DFT results

UHfZr2N4 (R3m); r2SCAN meta-GGA (remark: the magnetic order is undecided); maximum local magnetic moment 1.58 μ_B; net magnetization 0.24 T; abs(P(EF)) 16 %; FM stabilisation energy against the most favourable competing order 1 meV per magnetic atom
KZrS2 (P63/mmc); DFT (PBE); maximum local magnetic moment 0.29 μ_B; net magnetization 0.08 T; abs(P(EF)) 48 %; FM stabilisation energy against the most favourable competing order 2 meV per magnetic atom
GeNbS4 (Amm2); r2SCAN meta-GGA; maximum local magnetic moment 0.45 μ_B; net magnetization 0.00 T; abs(P(EF)) 0.0 %; FM stabilisation energy against the most favourable competing order -4 meV per magnetic atom
Ni4MnO5 (R-3m); r2SCAN+U; maximum local magnetic moment 4.18 μ_B; net magnetization 0.00 T; FM stabilisation energy against the most favourable competing order -105 meV per magnetic atom